Simulation summary

Ge5Si3C6 in Cm | PET-OMat-S (machine-learned potential) | shear modulus (Hill average) 103.7 GPa | Young's modulus (Hill average) 251.3 GPa | Poisson's ratio (Hill average) 0.212 | Vickers hardness (empirical estimate) 15.65 GPa | longitudinal speed of sound in a polycrystal 7.746 km/s | transverse speed of sound in a polycrystal 4.681 km/s
Nb₃Ta₄ in P6/mmm, at the lattice parameters of Ta₄V₃ | PET-MAD-S 1.6 (machine-learned potential) | shear modulus (Hill average) 88.72 GPa | Young's modulus (Hill average) 236.1 GPa | elastic constant C11 378.5 GPa | elastic constant C12 171.7 GPa | elastic constant C13 158.7 GPa | elastic constant C33 355.6 GPa
K₂Mg₂SbBi in I-4m2 | MACE-MPA-0 (machine-learned potential) | shear modulus (Hill average) 12.73 GPa | Young's modulus (Hill average) 31.95 GPa | highest zone-centre vibration of the computed cell 232.2 cm⁻¹ | energy relative to the P4mm order 1.665 meV/atom | Poisson's ratio (Hill average) 0.255 | longitudinal speed of sound in a polycrystal 3.208 km/s
Cu₃Pt₄ in R3 | MEAM (force field) | shear modulus (Hill average) 47.48 GPa | Young's modulus (Hill average) 132.2 GPa | elastic constant C11 283.3 GPa | elastic constant C12 174.9 GPa | elastic constant C13 157.3 GPa | elastic constant C33 285.4 GPa
Mg3LuAl2N3O3 in C2/m | GGA-PBEsol | shear modulus (Hill average) 138.7 GPa | Young's modulus (Hill average) 332.7 GPa | Poisson's ratio (Hill average) 0.199 | longitudinal speed of sound in a polycrystal 8.180 km/s | transverse speed of sound in a polycrystal 5.013 km/s
Y4LuP5 in I4/m | PET-OMat-S (machine-learned potential) | shear modulus (Hill average) 57.48 GPa | Young's modulus (Hill average) 140.4 GPa | elastic constant C11 181.6 GPa | elastic constant C12 42.20 GPa | elastic constant C13 28.05 GPa | elastic constant C33 196.0 GPa
Al₆CuAg₃ in P3m1 | MACE-MPA-0 (machine-learned potential) | shear modulus (Hill average) 12.28 GPa | Young's modulus (Hill average) 34.93 GPa | elastic constant C11 107.9 GPa | elastic constant C12 72.80 GPa | elastic constant C13 54.14 GPa | elastic constant C33 102.4 GPa
Cd₅Cu₄Mn in P4/mmm | PET-OMat-S (machine-learned potential) | shear modulus (Hill average) 23.88 GPa | Young's modulus (Hill average) 65.23 GPa | elastic constant C11 94.07 GPa | elastic constant C12 69.50 GPa | elastic constant C13 78.76 GPa | elastic constant C33 85.32 GPa
Mn7Ru in I4/mmm | MACE-MPA-0 (machine-learned potential) (remark: not the ground state) | shear modulus (Hill average) 71.51 GPa | Young's modulus (Hill average) 183.4 GPa | elastic constant C11 209.3 GPa | elastic constant C12 108.1 GPa | elastic constant C13 120.1 GPa | elastic constant C33 157.6 GPa
Co₂IrW₂Si₄ in P3m1 | PET-OMat-S (machine-learned potential) | shear modulus (Hill average) 74.96 GPa | Young's modulus (Hill average) 198.1 GPa | elastic constant C11 286.4 GPa | elastic constant C12 139.3 GPa | elastic constant C13 128.0 GPa | elastic constant C33 295.6 GPa
ZnAlSbSe in R3m, on the lattice of CdAlSbSe | PET-OMat-S (machine-learned potential) (remark: doubtful: a control may not isolate what it is meant to, or may not be quite as described) | shear modulus (Hill average) 22.70 GPa | Young's modulus (Hill average) 54.04 GPa | elastic constant C11 59.40 GPa | elastic constant C12 14.75 GPa | elastic constant C13 10.13 GPa | elastic constant C44 20.77 GPa
Fe₂WCSn in P4/mmm, at the lattice parameters of Fe₂CrCSn | PET-OMat-S (machine-learned potential) | shear modulus (Hill average) 122.6 GPa | Young's modulus (Hill average) 320.6 GPa | elastic constant C11 395.0 GPa | elastic constant C12 151.9 GPa | elastic constant C13 184.5 GPa | elastic constant C33 798.5 GPa
Ti₄Cu₅Pt in P3m1 | MACE-MPA-0 (machine-learned potential) | shear modulus (Hill average) 15.31 GPa | Young's modulus (Hill average) 44.14 GPa | elastic constant C11 134.9 GPa | elastic constant C12 128.2 GPa | elastic constant C13 98.88 GPa | elastic constant C33 215.9 GPa
indium antimonate in Cmmm | r²SCAN | shear modulus (Hill average) 83.88 GPa | Young's modulus (Hill average) 219.0 GPa | Poisson's ratio (Hill average) 0.305 | longitudinal speed of sound in a polycrystal 6.664 km/s | transverse speed of sound in a polycrystal 3.527 km/s | elastic Debye temperature 508.0 K
RuPt6Ni in P4/mmm, on the lattice of RuIr6Ni | SevenNet-0 (machine-learned potential) | shear modulus (Hill average) 71.12 GPa | Young's modulus (Hill average) 199.3 GPa | elastic constant C11 375.8 GPa | elastic constant C12 313.0 GPa | elastic constant C13 317.9 GPa | elastic constant C33 385.5 GPa
C₇H₄BrNS in P2₁ | rVV10 | shear modulus (Hill average) 4.28 GPa | Young's modulus (Hill average) 11.53 GPa | Poisson's ratio (Hill average) 0.348
FeRhP₂ in P2₁/m | PET-OMat-S (machine-learned potential) | shear modulus (Hill average) 99.28 GPa | Young's modulus (Hill average) 255.2 GPa | Poisson's ratio (Hill average) 0.285 | longitudinal speed of sound in a polycrystal 6.750 km/s | transverse speed of sound in a polycrystal 3.699 km/s | elastic Debye temperature 527.3 K
Ni₂ZnBr₆ in P-31m | rVV10 | shear modulus (Hill average) 13.31 GPa | Young's modulus (Hill average) 34.49 GPa | elastic constant C11 76.19 GPa | elastic constant C12 25.81 GPa | elastic constant C13 12.31 GPa | elastic constant C33 30.80 GPa
Ca8Bi3SbO2 in Amm2 | MACE-MPA-0 (machine-learned potential) | shear modulus (Hill average) 31.66 GPa | Young's modulus (Hill average) 76.57 GPa | Poisson's ratio (Hill average) 0.209 | longitudinal speed of sound in a polycrystal 4.230 km/s | transverse speed of sound in a polycrystal 2.565 km/s | elastic Debye temperature 280.8 K
CrMn₂GeS₆ in R3 | MACE-MPA-0 (machine-learned potential) | shear modulus (Hill average) 33.44 GPa | Young's modulus (Hill average) 84.78 GPa | elastic constant C11 110.9 GPa | elastic constant C12 43.17 GPa | elastic constant C13 38.99 GPa | elastic constant C33 87.60 GPa
Ag₁₀Mn in C2/m | PET-OMat-S (machine-learned potential) | shear modulus (Hill average) 24.76 GPa | Young's modulus (Hill average) 67.73 GPa | Poisson's ratio (Hill average) 0.368 | longitudinal speed of sound in a polycrystal 3.487 km/s | transverse speed of sound in a polycrystal 1.596 km/s | elastic Debye temperature 205.8 K
Mn2Ru2PdPt5Ni6 in Fmm2 | PET-OMat-S (machine-learned potential) | shear modulus (Hill average) 81.68 GPa | Young's modulus (Hill average) 212.1 GPa | Poisson's ratio (Hill average) 0.298 | longitudinal speed of sound in a polycrystal 4.588 km/s | transverse speed of sound in a polycrystal 2.459 km/s | elastic Debye temperature 344.1 K
Ni₂Cu₂LuLa in P-3m1 | PET-OMat-S (machine-learned potential) | shear modulus (Hill average) 16.92 GPa | Young's modulus (Hill average) 47.50 GPa | elastic constant C11 119.0 GPa | elastic constant C12 91.32 GPa | elastic constant C13 67.74 GPa | elastic constant C33 81.30 GPa
BaAgCl6 in R-3m | PET-MAD-S 1.6 (machine-learned potential) | shear modulus (Hill average) 12.87 GPa | Young's modulus (Hill average) 33.62 GPa | elastic constant C11 35.30 GPa | elastic constant C12 18.47 GPa | elastic constant C13 25.05 GPa | elastic constant C33 70.00 GPa
Zn₆Ni₅Mn in Immm | SevenNet-0 (machine-learned potential) | shear modulus (Hill average) 28.69 GPa | Young's modulus (Hill average) 80.33 GPa | Poisson's ratio (Hill average) 0.400 | longitudinal speed of sound in a polycrystal 4.553 km/s | transverse speed of sound in a polycrystal 1.859 km/s | elastic Debye temperature 271.1 K
selenium(IV) oxide in Fm-3m | rev-vdW-DF2 | shear modulus (Hill average) 56.44 GPa | Young's modulus (Hill average) 152.8 GPa | Poisson's ratio (Hill average) 0.353 | longitudinal speed of sound in a polycrystal 6.641 km/s | transverse speed of sound in a polycrystal 3.164 km/s
C₁₂H₄F₄Cl₂O₂ in P-1 | PET-MAD-S 1.6+D3(BJ) (machine-learned potential) | shear modulus (Hill average) 4.01 GPa | Young's modulus (Hill average) 10.66 GPa | Poisson's ratio (Hill average) 0.329
Sn₅PbTe₆ in C2/m | PET-OMAD-S (machine-learned potential) | shear modulus (Hill average) 22.24 GPa | Young's modulus (Hill average) 57.22 GPa | Poisson's ratio (Hill average) 0.287 | longitudinal speed of sound in a polycrystal 3.281 km/s | transverse speed of sound in a polycrystal 1.794 km/s | elastic Debye temperature 188.9 K
KGeBiI₆ in P312 | GGA-PBEsol | shear modulus (Hill average) 4.00 GPa | Young's modulus (Hill average) 10.69 GPa | elastic constant C11 22.24 GPa | elastic constant C12 12.49 GPa | elastic constant C13 7.57 GPa
cadmium orthogermanate in Pbam, at the lattice parameters of Cd₂SnO₄ | SevenNet-l3i5 (machine-learned potential) | shear modulus (Hill average) 30.38 GPa | Young's modulus (Hill average) 81.82 GPa | Poisson's ratio (Hill average) 0.346 | longitudinal speed of sound in a polycrystal 4.481 km/s | transverse speed of sound in a polycrystal 2.172 km/s | elastic Debye temperature 306.6 K
Na₂CsCl₃ in P-3m1 | PET-OMAD-S (machine-learned potential) | shear modulus (Hill average) 11.13 GPa | Young's modulus (Hill average) 28.29 GPa | elastic constant C11 31.48 GPa | elastic constant C12 12.60 GPa | elastic constant C13 15.17 GPa | elastic constant C33 37.52 GPa
In7NAs3Sb3 in R3m | MACE-MPA-0 (machine-learned potential) | shear modulus (Hill average) 12.79 GPa | Young's modulus (Hill average) 35.19 GPa | elastic constant C11 64.08 GPa | elastic constant C12 44.63 GPa | elastic constant C13 30.40 GPa | elastic constant C33 83.91 GPa